{"formula": "Ba2ZrMoO6 (barium zirconium molybdenum oxide)", "sg": "Fm-3m, no. 225", "case": "ε_[111] = -2.4%, uniaxial", "xc": "SevenNet-l3i5 (machine-learned potential)", "energy relative to the unstrained cell [meV/atom]": 4.276, "uniaxial stress, positive in tension [GPa]": -3.839}
{"formula": "WGeSi", "sg": "Amm2, no. 38", "case": "ε_[010] = -1%, uniaxial", "xc": "AM05", "energy relative to the unstrained cell [meV/atom]": 1.913, "uniaxial stress, positive in tension [GPa]": -4.466}
{"formula": "GeSiN2O", "sg": "Cm, no. 8", "case": "ε = -3% along [100], all other strain components zero", "xc": "DFT-PBE", "energy relative to the unstrained cell [meV/atom]": 7.866, "uniaxial stress, positive in tension [GPa]": -5.999}
{"formula": "cubic perovskite cesium lead fluoride", "case": "ε_biax = +2% in the (001) plane", "xc": "DFT (LDA)", "energy relative to the unstrained cell [meV/atom]": 5.677, "mean in-plane stress, positive in tension [GPa]": 2.437}
{"formula": "YSc5In2N8", "sg": "R3m", "case": "+4.5% uniaxial strain along [11-20]", "xc": "SevenNet-l3i5+D3(BJ) (machine-learned potential)", "energy relative to the unstrained cell [meV/atom]": 20.29, "uniaxial stress, positive in tension [GPa]": 11.73}
{"formula": "CdSnSb2 (cadmium tin antimonide)", "sg": "I-42d, no. 122", "case": "+1.5% biaxial strain in (001), no Poisson relaxation", "xc": "DFT-PBEsol", "energy relative to the unstrained cell [meV/atom]": 3.631, "mean in-plane stress, positive in tension [GPa]": 1.351}
{"formula": "W2MoN3 (tungsten molybdenum nitride)", "sg": "P-6m2, no. 187", "case": "+2% biaxial strain in (0001), no Poisson relaxation", "xc": "PET-MAD-S 1.6 (machine-learned potential)", "energy relative to the unstrained cell [meV/atom]": 16.68, "mean in-plane stress, positive in tension [GPa]": 12.64}
{"formula": "Al2InGaTeSe3", "case": "nanosheet, under an in-plane biaxial strain of -2%", "xc": "PET-OMat-S (machine-learned potential)", "energy relative to the unstrained cell [meV/atom]": 6.587, "mean in-plane stress, positive in tension [N/m]": -1.632}
{"formula": "thortveitite-type magnesium pyroarsenate", "case": "ε_[100] = +2%, uniaxial", "xc": "PET-OMat-S (machine-learned potential)", "energy relative to the unstrained cell [meV/atom]": 1.478, "uniaxial stress, positive in tension [GPa]": 1.946}
{"formula": "Ba2TiSnO6", "sg": "P4/mmm", "case": "-2.4% biaxial strain in the (100) plane, other dimensions held", "xc": "DFT-r2SCAN", "energy relative to the unstrained cell [meV/atom]": 21.30, "mean in-plane stress, positive in tension [GPa]": -11.31}
{"formula": "14H-silicon carbide", "sg": "P3m1, no. 156", "case": "-3.6% biaxial strain in (0001), no Poisson relaxation", "xc": "MEAM (force field)", "energy relative to the unstrained cell [meV/atom]": 52.58, "mean in-plane stress, positive in tension [GPa]": -24.00}
{"formula": "Na2PtO3 (sodium platinum oxide)", "sg": "Fddd, no. 70", "case": "-3% biaxial strain in (001), no Poisson relaxation", "xc": "PET-MAD-S 1.6 (machine-learned potential)", "energy relative to the unstrained cell [meV/atom]": 16.81, "mean in-plane stress, positive in tension [GPa]": -8.710}
{"formula": "MgCdSn2O6", "sg": "R3", "case": "-2% biaxial strain in the (0001) plane", "xc": "DFT-PBE", "remark": "doubtful", "energy relative to the unstrained cell [meV/atom]": 10.60}
{"formula": "Co-Ni-Al compound CoNiAl2", "sg": "P4/mmm, no. 123", "case": "ε_biax = -2.4% in the (110) plane", "xc": "EAM (force field)", "energy relative to the unstrained cell [meV/atom]": -8.947, "mean in-plane stress, positive in tension [GPa]": 5.461}
{"formula": "VWO5", "sg": "Pmn21", "case": "+2.4% biaxial strain in the (001) plane", "xc": "MACE-MPA-0 (machine-learned potential)", "energy relative to the unstrained cell [meV/atom]": 11.01, "mean in-plane stress, positive in tension [GPa]": 4.955}
{"formula": "SnGeSe2", "sg": "R-3m", "case": "-0.75% uniaxial strain along [1-100]", "xc": "PET-OMAD-S (machine-learned potential)", "energy relative to the unstrained cell [meV/atom]": 0.243, "uniaxial stress, positive in tension [GPa]": -0.438}
{"formula": "potassium bifluoride (KHF2)", "sg": "I4/mcm, no. 140", "case": "+2.4% biaxial strain in (110), no Poisson relaxation", "xc": "DFT-PBE", "energy relative to the unstrained cell [meV/atom]": 3.118, "mean in-plane stress, positive in tension [GPa]": 1.396}
{"formula": "MgZn2O3 (magnesium zinc oxide)", "sg": "P3m1, no. 156", "case": "ε_biax = -2.4% in the (0001) plane", "xc": "rigid-ion Morse (force field)", "energy relative to the unstrained cell [meV/atom]": 7.905, "mean in-plane stress, positive in tension [GPa]": -4.669}
{"formula": "GaAl2BP4", "sg": "Pm, no. 6", "case": "ε_biax = -2% in the (001) plane", "xc": "GFN1-xTB (tight binding)", "energy relative to the unstrained cell [meV/atom]": 6.273, "mean in-plane stress, positive in tension [GPa]": -2.683}
{"formula": "Zn2SSe", "sg": "R3m, no. 160", "case": "ε_[0001] = +1.2%, uniaxial", "xc": "DFT-PBEsol", "energy relative to the unstrained cell [meV/atom]": 0.906, "uniaxial stress, positive in tension [GPa]": 1.296}
{"formula": "cubic barium titanate", "case": "ε_biax = +0.75% in the (110) plane", "xc": "PET-OMat-S (machine-learned potential)", "energy relative to the unstrained cell [meV/atom]": 1.566, "mean in-plane stress, positive in tension [GPa]": 2.507}
{"formula": "ScAlN2 (scandium aluminum nitride)", "sg": "P4/mmm, no. 123", "case": "+1.6% biaxial strain in (100), no Poisson relaxation", "xc": "PET-OMAD-S+D3(BJ) (machine-learned potential)", "energy relative to the unstrained cell [meV/atom]": 8.273, "mean in-plane stress, positive in tension [GPa]": 8.373}
{"formula": "CrTiZrN3 (chromium titanium zirconium nitride)", "sg": "Imm2, no. 44", "case": "+1% biaxial strain in (001), no Poisson relaxation", "xc": "MACE-MPA-0 (machine-learned potential)", "energy relative to the unstrained cell [meV/atom]": 2.996, "mean in-plane stress, positive in tension [GPa]": 4.552}
{"formula": "In3Ga2Al2As7 (indium gallium aluminum arsenide)", "sg": "R3m, no. 160", "case": "ε_biax = +0.5% in the (0001) plane", "xc": "PET-OMat-S (machine-learned potential)", "energy relative to the unstrained cell [meV/atom]": 0.466, "mean in-plane stress, positive in tension [GPa]": 0.578}